Calculated properties

Crystal  Space group  Case  Functional  Remark  Result
Cd3Hg2S5  Imm2  +1.5% biaxial strain in the (001) plane  Stillinger-Weber (force field)  -  energy relative to the unstrained cell 3.667 meV/atom; mean in-plane stress, positive in tension 1.534 GPa
WPd8  I4/mmm  +2.4% shear strain between [100] and [001]  GFN1-xTB (tight binding)  -  energy relative to the unstrained cell 1.633 meV/atom; shear stress 1.388 GPa
Co7Ti  Fm-3m, no. 225  -0.75% (001) biaxial strain  SevenNet-0 (machine-learned potential)  -  energy relative to the unstrained cell 0.662 meV/atom; mean in-plane stress, positive in tension -1.298 GPa
ordered Hg0.5Zn0.5Se  Cm, no. 8  -0.75% [11-20] uniaxial strain  BEEF-vdW  -  energy relative to the unstrained cell 0.227 meV/atom; uniaxial stress, positive in tension -0.316 GPa
Sn2Te3  R-3m  +1.2% biaxial strain in the (0001) plane  r2SCAN+rVV10  doubtful  energy relative to the unstrained cell 1.842 meV/atom
GaNiW6  Pm-3, no. 200  +3.6% (110) biaxial strain  PET-MAD-S 1.6 (machine-learned potential)  -  energy relative to the unstrained cell 46.84 meV/atom; mean in-plane stress, positive in tension 13.69 GPa
Ag2HgSiSe2Te2  Pm  -3.6% uniaxial strain along [001]  MACE-MPA-0 (machine-learned potential)  -  energy relative to the unstrained cell 3.807 meV/atom; uniaxial stress, positive in tension -1.069 GPa
GeSn11  P31m  +1.5% shear strain between [0001] and [1-100]  PET-OMat-S (machine-learned potential)  -  energy relative to the unstrained cell 0.449 meV/atom; shear stress 0.281 GPa
RbSeO2F  P21/m  -0.8% biaxial strain in the (001) plane  DFT (r2SCAN)  -  energy relative to the unstrained cell 0.688 meV/atom; mean in-plane stress, positive in tension -0.443 GPa
Re2Nb2S7Te  Pm, no. 6  +1.5% [010] uniaxial strain  rVV10  -  energy relative to the unstrained cell 2.285 meV/atom; uniaxial stress, positive in tension 2.404 GPa
Sn2S3Se  P-1  -2.4% biaxial strain in the (001) plane  rev-vdW-DF2  -  energy relative to the unstrained cell 6.996 meV/atom; mean in-plane stress, positive in tension -1.949 GPa
ordered Sc0.75In0.25N  C2/c, no. 15  +3% (001) biaxial strain  MACE-MPA-0 (machine-learned potential)  -  energy relative to the unstrained cell 25.65 meV/atom; mean in-plane stress, positive in tension 11.13 GPa
In2SnGeGa2Se6  Amm2  +2.25% biaxial strain in the (001) plane  CHGNet 0.3.0 (machine-learned potential)  -  energy relative to the unstrained cell 5.076 meV/atom; mean in-plane stress, positive in tension 1.282 GPa
Tl3AsSe3  R3m, no. 160  +2.25% strain along the [1-100] axis, no transverse cell relaxation  DFT (PBEsol)  -  energy relative to the unstrained cell 0.906 meV/atom; uniaxial stress, positive in tension 0.548 GPa
YP5  P2_1/m, no. 11  +3% strain along the [100] axis, no transverse cell relaxation  MACE-MPA-0+D3(BJ) (machine-learned potential)  -  energy relative to the unstrained cell 3.949 meV/atom; uniaxial stress, positive in tension 2.179 GPa
SnAl2ZnN4  Pm, no. 6  biaxially strained by +2% in the (001) plane, cell otherwise fixed  PET-MAD-S 1.6 (machine-learned potential)  -  energy relative to the unstrained cell 12.30 meV/atom; mean in-plane stress, positive in tension 7.956 GPa
Tl2GeSe3  P-1, no. 2  +0.75% (001) biaxial strain  PET-MAD-S 1.6 (machine-learned potential)  -  energy relative to the unstrained cell 0.351 meV/atom; mean in-plane stress, positive in tension 0.230 GPa
In2Ni4Au3  C2/m, no. 12  -1% (001) biaxial strain  PET-OMAD-S (machine-learned potential)  -  energy relative to the unstrained cell 2.103 meV/atom; mean in-plane stress, positive in tension -2.354 GPa
Ga4AlBAs6  P3m1  +2% biaxial strain in the (11-20) plane  DFT (r2SCAN)  -  energy relative to the unstrained cell 8.878 meV/atom; mean in-plane stress, positive in tension 3.240 GPa
scheelite SrWO4  I41/a  -2.4% biaxial strain in the (110) plane  DFT (r2SCAN)  -  energy relative to the unstrained cell 8.459 meV/atom; mean in-plane stress, positive in tension -3.294 GPa
TiAl3-type Pd3In  I4/mmm  -3% uniaxial strain along [100]  PET-OMat-S (machine-learned potential)  -  energy relative to the unstrained cell 3.821 meV/atom; uniaxial stress, positive in tension -2.466 GPa
zinc-blende GaN  -  -2.4% [110] uniaxial strain  GFN1-xTB (tight binding)  -  energy relative to the unstrained cell 3.435 meV/atom; uniaxial stress, positive in tension -3.555 GPa
ordered AlAs0.8Sb0.2  Imm2, no. 44  +2.4% (001) biaxial strain  PET-MAD-S 1.6 (machine-learned potential)  -  energy relative to the unstrained cell 8.218 meV/atom; mean in-plane stress, positive in tension 2.220 GPa
Na2CdBr4  Cmmm  -0.75% uniaxial strain along [001]  SevenNet-l3i5 (machine-learned potential)  -  energy relative to the unstrained cell 0.145 meV/atom; uniaxial stress, positive in tension -0.201 GPa
Ni2YbAs2  I4/mmm, no. 139  -1% (100) biaxial strain  DFT (PBEsol)  -  energy relative to the unstrained cell 2.250 meV/atom; mean in-plane stress, positive in tension -2.358 GPa
BiIrSe  P2_13, no. 198  +1.6% strain along the [111] axis, no transverse cell relaxation  SevenNet-l3i5 (machine-learned potential)  -  energy relative to the unstrained cell 2.703 meV/atom; uniaxial stress, positive in tension 2.465 GPa
TiSSe  -  sheet, +4% uniaxial strain in its plane, at right angles to a shortest lattice vector  DFT (PBEsol)  -  energy relative to the unstrained cell 10.58 meV/atom; uniaxial stress, positive in tension 2.700 N/m
Mo2WS2Te4  P3m1, no. 156  -1% [11-20] uniaxial strain  vdW-DF2  -  energy relative to the unstrained cell 0.967 meV/atom; uniaxial stress, positive in tension -1.058 GPa
Al2TaTi3C2  P3m1, no. 156  biaxially strained by +1.5% in the (10-10) plane, cell otherwise fixed  PET-OMAD-S (machine-learned potential)  -  energy relative to the unstrained cell 6.818 meV/atom; mean in-plane stress, positive in tension 5.002 GPa
Cu2Ni5Ti  I4/mmm, no. 139  -1.6% (001) biaxial strain  DFT (PBEsol)  -  energy relative to the unstrained cell 3.837 meV/atom; mean in-plane stress, positive in tension -3.389 GPa
NbAlSr2O6  P4/mmm, no. 123  +2% strain along the [001] axis, no transverse cell relaxation  DFT (r2SCAN)  -  energy relative to the unstrained cell 3.738 meV/atom; uniaxial stress, positive in tension 5.266 GPa
β-cristobalite SiO2  I-42d  +2.4% biaxial strain in the (100) plane, other dimensions held  PET-MAD-S 1.6 (machine-learned potential)  -  energy relative to the unstrained cell 5.688 meV/atom; mean in-plane stress, positive in tension 2.590 GPa